First-principles data

Formula & Symmetry & Case & Functional & Theoretical electronic band gap [eV] \\
\hline
Al$_{3}$Ni$_{2}$ & P6$_{3}$/mmc & at 6 GPa & DFT (LDA) & 0.00 \\
ZrSeS4 & P2/m & - & RS-DDH & 1.25 \\
AuSbSe & C2/m & - & r2SCAN+D4 & 0.00 \\
Ga$_{2}$ZnPo$_{4}$ & Fmm2 & - & hybrid DFT (HSE06) & 0.29 \\
As$_{2}$STe$_{2}$ & P2/m & with the lattice vectors of Sb$_{2}$STe$_{2}$ & r2SCAN+D3(BJ) & 0.23 \\
TaNbVO$_{6}$ & P4$_{2}$nm & ferromagnetic order & hybrid DFT (HSE06) & 0.86 \\
Tl2PbF2I4 & I4/mmm & - & mBJ & 1.11 \\
Ti3Co3Ge2Si & P-62m & -1% uniaxial strain along [11-20] & DFT (PBEsol) & 0.00 \\